DFT results

[r2SCAN meta-GGA] hexagonal-diamond germanium: E_hull = 16 meV atom⁻¹, cohesive energy per atom = 3.86 eV/atom, ρ = 5.28 g/cm³ [experimental value: Ge (Fd-3m): cohesive energy 374.5 kJ/mol (heat of sublimation); Ge (diamond, Fd-3m): density 5.32 g/cm³ (298 K)]
[r2SCAN+rVV10] C6H22BiCl6N3O [P-1]: number of 3p electrons per chlorine atom in filled states = 5.6, band center ε_3p − E_VBM of occupied Cl states = -1.47 eV
[HSE06 hybrid DFT] triclinic C14H15NO2S [P-1]: calculated energy gap = 5.09 eV
[r2SCAN meta-GGA] tetragonal MnRh5S [P4/mmm]: magnetization = 0.43 T, spin polarisation P(EF) = 34 %
[r2SCAN meta-GGA] rhombohedral Pd6Ag2BAs [R-3]: As-site Vzz = 8.18 ×10²¹ V/m², asymmetry parameter of the electric field gradient at As = 0.01, size of the As NMR quadrupolar coupling CQ = 61.5 MHz, highest nuclear quadrupole resonance frequency of arsenic = 30.7 MHz
[r2SCAN meta-GGA] tetragonal Pd5AuAl [P4/mmm]: ħω_p = 5.47 eV, RMS Fermi velocity = 6.44 ×10⁵ m/s, resistivity–mean free path product (ρλ) = 12.1 ×10⁻¹⁶ Ω m², minimum unscreened plasma frequency = 4.80 eV, max. plasma freq. = 5.77 eV, figure of merit ρλ along the optimal transport axis = 11.0 ×10⁻¹⁶ Ω m²
[r2SCAN meta-GGA] cubic ScRh2Bi [Fm-3m]: first-neighbor distance r(Rh–Bi) = 2.83 angstrom, first-neighbor distance r(Sc–Rh) = 2.83 angstrom
[r2SCAN meta-GGA] tetragonal RhPtAu2 [P4mm]: 11 component of the elastic stiffness tensor in Voigt notation = 286 GPa, 12 component of the elastic stiffness tensor in Voigt notation = 126 GPa, 13 component of the elastic stiffness tensor in Voigt notation = 170 GPa, 33 component of the elastic stiffness tensor in Voigt notation = 228 GPa, 44 component of the elastic stiffness tensor in Voigt notation = 50.8 GPa, 66 component of the elastic stiffness tensor in Voigt notation = 48.7 GPa
[r2SCAN meta-GGA] rhombohedral NaLi3MnN3 [R-3]: ΔHf = -0.53 eV/atom
[HSE06 hybrid DFT] monoclinic La2CuFeO6 [P21/c]: max abs(m) in Fe atomic spheres = 3.86 μ_B, max abs(m) in Cu atomic spheres = 1.00 μ_B
[HSE06 hybrid DFT] monoclinic K3ZnFe2F9 [C2]: calculated smallest direct band-gap energy Eg,dir = 3.71 eV
[r2SCAN meta-GGA] cubic TiCrRuGa [F-43m]: cell volume per atom = 14.1 Å3/atom
[r2SCAN meta-GGA] tetragonal CeCdAsO [P4/nmm]: modulus of rigidity = 35.6 GPa, Young's modulus (Y) = 90.7 GPa, ν = 0.27, ρ = 7.02 g/cm³, bulk modulus = 65.8 GPa, universal elastic anisotropy (AU) = 0.52
[r2SCAN meta-GGA] tetragonal TiRh4Zn3 [P4/mmm]: average interband ε₂ between 800 and 2500 nm = 28
[r2SCAN meta-GGA] tetragonal TaAuAl [I4mm]: L* value = 78, CIE a* = 1, colour coordinate b* = 2, CIELAB chroma C* = 3
[HSE06 hybrid DFT] monoclinic CaAgNiF6 [C2/c]: calculated smallest direct band-gap energy Eg,dir = 1.96 eV
[r2SCAN meta-GGA] triclinic LiAuF5 [P-1]: ΔHf = -1.73 eV/atom
[r2SCAN+U+rVV10] rhombohedral SrFe3Cl12 [R3c]: number of 3d electrons per iron atom in filled states = 5.8, Fe 3d-band center vs. EF (occupied states) = -5.21 eV, number of 3p electrons per chlorine atom in filled states = 5.5, Cl 3p-band center vs. EF (occupied states) = -1.48 eV
[r2SCAN+U] orthorhombic Ni3OF5 [Pmn21]: net spin moment = 0.00 μ_B/atom
[HSE06 hybrid DFT] monoclinic CsRb(ClO3)2 [C2/c]: calculated smallest direct band-gap energy Eg,dir = 7.26 eV, bandgap calculated with spin–orbit coupling (SOC) = 7.26 eV
[r2SCAN+rVV10] Cs2LiTmBr6 [Fm-3m]: electron density-of-states effective mass = 3.0 m₀, Nc at 300 K = 1.3e+20 cm⁻³, spacing of the two lowest CBs = 0.00 eV, effective hole mass = 1.6 m₀, mdh* = 6.2 m₀, effective density of states in the valence band at 300 K = 3.9e+20 cm⁻³
[r2SCAN meta-GGA] tetragonal PaAgSbN [P4/nmm]: Ag-site Vzz = 0.91 ×10²¹ V/m², asymmetry parameter of the electric field gradient at Ag = 0.00, Sb-site Vzz = 12.2 ×10²¹ V/m², asymmetry parameter of the electric field gradient at Sb = 0.00, size of the Sb NMR quadrupolar coupling CQ = 160 MHz, highest nuclear quadrupole resonance frequency of antimony = 48.0 MHz
[r2SCAN meta-GGA] hexagonal Mo4SnGeC2 [P-6m2]: absorption cross section per particle volume (C_abs/V) for a small sphere immersed in water, 400 to 700 nm = 15 μm²/μm³, absorption cross section per particle volume (C_abs/V) for a small sphere immersed in water, 700 to 1350 nm = 4.4 μm²/μm³
[r2SCAN+rVV10] orthorhombic La4SbTeS2 [Imma]: calculated energy gap = 0.00 eV
[HSE06 hybrid DFT] rhombohedral InMoF6 [R-3]: max abs(m) in Mo atomic spheres = 1.77 μ_B
[r2SCAN+rVV10] CsRb3Hg4Br12 [R32]: number of 5p electrons per cesium atom in filled states = 6.0, band center ε_5p − E_VBM of occupied Cs states = -6.78 eV, number of 4p electrons per rubidium atom in filled states = 6.0, band center ε_4p − E_VBM of occupied Rb states = -9.10 eV, number of 5d electrons per mercury atom in filled states = 10, band center ε_5d − E_VBM of occupied Hg states = -5.58 eV
[r2SCAN+rVV10] trigonal SrHoInBr6 [P-31c]: energy offset between the first and second valence bands = 0.44 eV
[r2SCAN meta-GGA] Hf3Ru3GeAs2 [P-62m]: ħω_p = 3.53 eV, RMS Fermi velocity = 4.21 ×10⁵ m/s, resistivity–mean free path product (ρλ) = 17.2 ×10⁻¹⁶ Ω m², minimum unscreened plasma frequency = 2.46 eV, max. plasma freq. = 5.02 eV, figure of merit ρλ along the optimal transport axis = 8.75 ×10⁻¹⁶ Ω m²
[r2SCAN meta-GGA] orthorhombic TaFeCo [Imma]: ħω_p = 3.69 eV, RMS Fermi velocity = 2.50 ×10⁵ m/s, resistivity–mean free path product (ρλ) = 9.67 ×10⁻¹⁶ Ω m², minimum unscreened plasma frequency = 3.55 eV, max. plasma freq. = 3.79 eV, figure of merit ρλ along the optimal transport axis = 9.28 ×10⁻¹⁶ Ω m²
[r2SCAN shifted to the HSE06 gap] triclinic NaCuH3 [P-1]: calculated absorption onset energy minus bandgap = 0.32 eV, photon energy at which the direct absorption coefficient reaches 10 μm⁻¹ = 2.99 eV, linear absorption coefficient (direct transitions, 589 nm) = 0.00 per μm, η_max of an ideal 0.5 μm thick solar cell (direct transitions only) = 6.1 %
[r2SCAN meta-GGA] hexagonal CePdPb [P-62m]: on-site magnetic moment m_Ce = 1.02 μ_B
[r2SCAN meta-GGA] Rh2Ir7Pt [P-1]: L* value = 90, CIE a* = 0.00, colour coordinate b* = 0.00, CIELAB chroma C* = 0.00